DFT results

TiCo₂P₂ (I4/mmm), keeping the ZrCo₂P₂ lattice by DFT (PBEsol) => magnetic moment per atom 0.21 μB per atom
Cd₂ZnHgTe₄ (Pmm2) by DFT (r2SCAN) => volume per atom 33.5 A^3/atom
RuAgF₆ (R-3), under uniaxial strain of -1.2% in the [0001] direction by DFT (PBEsol) => volume per atom 14.7 A^3/atom
W₂Ru₃Ni (Cm), biaxially strained by +1.2% in the (100) plane by optPBE-vdW => density of states within about 0.2 eV of the Fermi energy 1.131 states/eV per atom, energy difference ΔE with respect to the unstrained lattice 4.983 meV per atom, mean in-plane stress σ_∥ (positive = tensile) 4.735 GPa
Ni₃B₂ (Imma) by DFT (r2SCAN) => density of states within about 0.2 eV of the Fermi energy 0.314 states/eV per atom
ZnIrCl₆ (R-3) by DFT (PBEsol) => volume per atom 20.3 A^3/atom
Ca₂MgZnN (P4/mmm) by DFT (PBEsol) => density of states within about 0.2 eV of the Fermi energy 0.578 states/eV per atom, G_H 38.58 GPa, aggregate Young's modulus Y (VRH) 94.38 GPa, elastic constant C11 106.8 GPa, elastic constant C12 24.21 GPa, elastic constant C13 34.06 GPa
La8Cu2Ag (C2/m) by DFT (PBEsol) => volume per atom 28.7 A^3/atom